First-principles data

Q: What does DFT (PBEsol) give for rhombohedral Sb (R-3m)?
A: The DOS within ~0.2 eV of E<sub>F</sub> is 0.069 states/eV per atom.

Q: What does HSEsol give for tetragonal Pd<sub>2</sub>YZn (P4/mmm)?
A: The DOS within ~0.2 eV of E<sub>F</sub> is 0.234 states/eV per atom and the average Fermi velocity is 8.748 10⁵ m/s.

Q: What does WC give for rhombohedral Zn<sub>2</sub>AuBa (R3m)?
A: The DOS within ~0.2 eV of E<sub>F</sub> is 0.544 states/eV per atom and the average Fermi velocity is 5.679 10⁵ m/s.

Q: What does hybrid DFT (HSE06) give for orthorhombic CuPtLa<sub>2</sub> (Amm2)?
A: The DOS within ~0.2 eV of E<sub>F</sub> is 0.745 states/eV per atom and the average Fermi velocity is 4.236 10⁵ m/s.